r2SCANh predicts that CuZn2GaS4 [I-42m] has a static permittivity of 8.5.
Boltzmann equation in the hybrid HSE06 predicts that GaHgSbTe [R3m, no. 160] has a share of the lattice thermal conductivity that is tunnelling between modes at 300 K by the Boltzmann equation in HSE06 of 2.00 %, a ratio of the best direction's lattice thermal conductivity to the worst's at 300 K by the Boltzmann equation in HSE06 of 1.59, a lattice thermal conductivity in its worst direction at 300 K by the Boltzmann equation in HSE06 of 1.95 W/(m K), a mean width of the phonons, as a share of their frequency, at 300 K by the Boltzmann equation in HSE06 of 3.00 % and a mean lattice thermal conductivity in HSE06 at 300 K of 2.7 W/(m K).
strained cells' levels (r2SCAN, without spin-orbit coupling) gives Ag₂BGaTe₄ [I4̄, no. 82] an electrons' deformation potential of 6.8 eV.
phonons alone in r2SCAN, at 300 K gives As₅Ba₂Pd₆ [I4/mmm, no. 139] a mean free path of electrons at 300 K in r2SCAN, with any correction for spin-orbit coupling of 2.0 nm and a phonon-limited resistivity at 300 K of 76.56 μΩ cm.
r2SCAN, with independent particles predicts that Co₂CuNi₄ [I4/mmm, no. 139] has a film's extinction coefficient k at 365 nm of 3.24 and a film's refractive index n at 365 nm of 1.62.
PBE0 predicts that titanite (CaO₅SiTi) [C2/c, no. 15] has a net moment of 0.00 μB/atom.
r2SCAN meta-GGA predicts that Au₂GeSe₄Sr [I222, no. 23] has a net moment of 0.00 μB/atom.
r2SCAN meta-GGA gives FeGaTa₄(110) surface [P4/mcc, no. 124] a work function of 3.45 eV.